First-principles data

compound; space group; case; theory; remark; result
cobalt aluminide; Pm-3m; B interstitial migration; PBEsol on rescaled r²SCAN geometries; "not checked against measurements; run without spin, though r2SCAN would give the crystal moments"; "activation barrier for 3D migration neglecting zero-point vibrational energy 0.61 eV; activation energy for three-dimensional migration including r2SCAN zero-point energy 0.57 eV"
pentatitanium trisilicide; P63/mcm; Ti interstitial, forcing a single Si atom off its regular site; r²SCAN; -; "defect relaxation volume (192-site supercell) 18.1 Å^3; minimum interatomic distance between the defect atom and Ti 2.66 Å"
loss of Br⁻ from SnBr3 on gas-phase electron attachment to leave neutral SnBr2; -; -; r²SCAN-D4//ωB97X-D3(BJ); not checked against measurements; minimum energy thermochemically required for the reaction at 0 K -1.69 eV
amorphous TiO2 with 4.1 OH per nm², carrying the product of O-H* + MoF6 → O-MoF5* + HF (with that O pulled off the surface in the product's settled form); -; reaction MoOF5* + H2 → MoHF5(OH)*, 1.46 nm² cell; ωB97M-V//r²SCAN+rVV10; "not checked against measurements; one patch of a glass that a learned potential made; the precursor's own reaction is doubtful; the reference surface relaxed to a lower form"; "activation barrier from the adsorbed state 2.47 eV; energy of the transition state with respect to the separated reactants 2.44 eV; ΔE, separated reactants → adsorbed products, annealed surface 0.91 eV"
4-atom Mo cluster on the bare α-Al2O3(0001) surface; -; most stable isomer not lying flat on the surface; r²SCAN+rVV10; -; "minimum Mo–Mo distance within the cluster 2.17 Å; shortest interatomic distance to O in the surface 2.07 Å; cluster charge by Bader (QTAIM) partitioning 0.41 e; sum of the Hirshfeld spin moments of the cluster atoms 0.6 μ_B; adhesion energy from a single-point free-cluster reference at the supported geometry (positive if bound) 6.16 eV"
gas-phase dissociation AlCl(NiPr2)⁺ → AlCl + NiPr2⁺ (rearranged); -; -; ωB97M-V//ωB97X-D3(BJ); not checked against measurements; reaction energy for dissociation at 0 K 0.67 eV
an isolated pair of neutral N and V atoms; -; lowest electronic state found, spin-unrestricted; scalar-relativistic r²SCAN; -; "⟨S²⟩ at 0.1 Å 0.00; ⟨S²⟩ at 0.125 Å 0.00; ⟨S²⟩ at 0.15 Å 0.00; ⟨S²⟩ at 0.2 Å 0.00; ⟨S²⟩ at 0.25 Å 0.00; ⟨S²⟩ at 0.3 Å 0.00"
adsorbate-free Cu(111); -; "C atom (bonded to 3 H and N; one of 6 alike) of intact adsorbed SiH(NMe2)3, adsorbate coverage of 1.14 per nm²"; r²SCAN ΔSCF on r²SCAN+rVV10 geometries; not checked against measurements; "C 1s core-level shift relative to C bonded to 3 H and N in gas-phase SiH(NMe2)3, with the work function of the adsorbate-free surface added -0.65 eV; initial-state part of the C 1s shift (relative to C bonded to 3 H and N in gaseous SiH(NMe2)3, after adding the adsorbate-free surface's work function) 1.39 eV; final-state (screening) part of the C 1s shift (relative to C bonded to 3 H and N in gaseous SiH(NMe2)3, after adding the adsorbate-free surface's work function) -2.04 eV"
bond scission of adsorbed CH3CH2CHC that gives CH3CHCHC* and H* on ruthenium (10-11); -; -; rev-vdW-DF2; this method missed its lab check; transition-state energy relative to the adsorbed reactant 0.22 eV
a-In–Ga–Zn–O with cation ratio In:Ga:Zn = 2:1:3; -; "In atom (bonded to 5 O; to 6 O without the defect; 2.45 Å from the defect) at an O vacancy holding two H (charge +2; as one H on metal and a hydroxyl; the missing O was bonded to 1 In and 2 Zn; nearest metals Zn at 1.9 Å, In at 2.2 Å, Zn at 2.4 Å, In at 3.1 Å and Zn at 3.6 Å)"; LAK on r²SCAN geometries; "such values missed their lab check, which had only other elements; a learned potential made the glass; the sign means little, as η is near 1"; nuclear quadrupole interaction constant C_Q(¹¹⁵In) -90 MHz
gaseous BEt2Cl; -; name: chlorodiethylborane; CCSD(T)//ωB97X-D3(BJ); -; "vertical ionization potential 10.47 eV; ionization energy (adiabatic) 9.80 eV"
SiBrI2 adsorbed on Si-terminated t-WSi2(112); -; -; rev-vdW-DF2; -; "nearest surface W distance from adsorbate Si 2.49 Å; shortest Si_ads–Si_surf distance 2.79 Å; nearest surface Si distance from adsorbate I 2.76 Å; adsorbate Br–Si bond length 2.28 Å; maximum Si-I bond length within the adsorbate 2.71 Å"
elementary step CH3OH* + F* → CH3O* + HF* on Mo(110); -; -; harmonic transition-state theory on rev-vdW-DF2; "this method missed its lab check on barriers; a lower minimum lies just before the saddle"; "log₁₀(k_1/s⁻¹), forward step, per site with θ = 1 for each adsorbed reactant, T = 200 °C 8.9; log₁₀(k_1/s⁻¹), forward step, per site with θ = 1 for each adsorbed reactant, T = 300 °C 9.7; log₁₀(k_1/s⁻¹), forward step, per site with θ = 1 for each adsorbed reactant, T = 400 °C 10.2"
diamond-cubic Ge; Fd-3m; Sb on Ge's site, charge +1, no free-carrier scattering, 1e20 defects/cm³; PBEsol (partly with r²SCAN force constants) + T-matrix and Boltzmann transport; "the same calculation in r2SCAN missed its lab check on dopants that give free carriers; the host's gap nearly or wholly closes in this functional"; "reduction in lattice thermal conductivity at room temperature 17 %; additional thermal resistivity at room temperature 4.0 m K/kW"
gas-phase dissociative ionization e⁻ + TiCl3(SMe) → TiCl3 + SMe⁺ + 2 e⁻; -; -; B2GP-PLYP-D3(BJ)//ωB97X-D3(BJ); not checked against measurements; minimum energy thermochemically required for the reaction at 0 K 12.08 eV
reaction of [MoOF2(OH)(H2O)2] with HF in water to give [MoOF3(H2O)2] and H2O; -; -; r²SCAN-D4/SMD//B3LYP-D4 with no outer waters; "not checked against measurements, and ωB97M-V/SMD's mean absolute error on binding constants is 8.1 log units; a structure keeps a stray imaginary mode"; log K_eq at 25 °C 7.2
amorphous In-Ga oxide (In:Ga = 3:1); -; "O atom (bonded to 3 In and 1 Ga; 2.64 Å from the defect) at an O vacancy (charge +2; the missing O was bonded to 1 In and 2 Ga; nearest metals Ga at 2.1 Å, In at 2.3 Å, Ga at 2.8 Å, In at 3.4 Å and Ga at 3.4 Å)"; LAK on r²SCAN geometries; "such values missed their lab check; a learned potential made the glass; includes a lasting rearrangement of the glass"; ¹⁷O quadrupolar coupling constant C_Q 2.71 MHz
ScRuP; P-62m; geometry optimized at the r²SCAN level; r²SCAN + Boltzmann transport with a constant mean free path; "this method missed its lab check; so anisotropic that a polycrystal's value can lie far from the mean"; apparent Hall density at T = 295 K based on the magnitude of the average R_H 0.402 ×10²² cm⁻³
the gas-phase dissociative ionization e⁻ + Hf(NH2)(NMe2)2 → Hf(NMe2)2 + NH2⁺ + 2 e⁻; -; -; r²SCAN-D4//ωB97X-D3(BJ); not checked against measurements; minimum energy thermochemically required for the reaction at 0 K 15.60 eV
Ti(CH3CH(CH3)OH)(CH3CH(CH3)O)2N adsorbed on N/Ti-terminated TiN(100); -; -; rev-vdW-DF2; this method missed its lab check; formation energy (reference states: Ti(s), CH4(g), H2O(g), NH3(g), H2(g)) 1.00 eV
pristine C54 TiSi2(001); -; "surface Ti atom (bonded to 8 Si, and to O of the adsorbate; level with the adsorbate-free surface's top heavy atom; one of 2 alike) beside intact adsorbed acetic acid, adsorbate coverage of 0.64 per nm²"; PBEsol ΔSCF on r²SCAN+rVV10 geometries; "its lab check passed, but had no case like this; the thin slab distorts; the surface is metastable, as it has a lower form"; XPS chemical shift of Ti 2p3/2 from the substrate component 0.51 eV
a-InGaZnO4 slab with 6.9 surface OH per nm²; -; "reaction Ru(tmm)(CO)3 → Ru(tmm)(CO)2* + CO (Ru(tmm)(CO)3 = tricarbonyl(trimethylenemethane)ruthenium) at a full inhibitor layer of (dimethylamino)trimethylsilane (bound by SiMe3(NMe2) + H* → SiC3H9* + C2H7N; 3.4 per nm²), less one molecule per cell,, 1.16 nm² periodic slab model"; rev-vdW-DF2//r²SCAN+rVV10; "not checked against measurements; from a constrained structure, not a true saddle; one patch of a glass that a learned potential made; the slab has a lower form"; "energy of the transition state with respect to the separated reactants 2.05 eV; activation barrier from the adsorbed state 2.52 eV; transition-state energy difference between the inhibited and uninhibited surfaces (inhibited − uninhibited, each at its best site) 1.12 eV"
hydroxylated monoclinic HfO2(-111), with 2.3 terminal OH and 2.3 bridging OH per nm²; -; "B atom (in B2H6; bonded to 3 H, and to O of the surface) of reacted B2H6 (rearranged), coverage 0.76 per nm²"; r²SCAN on r²SCAN+rVV10 geometries; other products may be lower; "atoms-in-molecules (AIM) charge on B in the ground state 1.98 e; atoms-in-molecules (AIM) charge on B with the core vacancy present and its charge counted 0.58 e; ΔN_Bader of the adsorbate (core-hole state minus ground state, overestimates charge transfer) 0.43"
reaction CN* → C* + N* on Si-terminated hexagonal MoSi2(10-11); -; -; r²SCAN+rVV10//rev-vdW-DF2; "not checked against measurements; the surface itself rearranges"; reaction energy at infinite separation of the adsorbed species 0.04 eV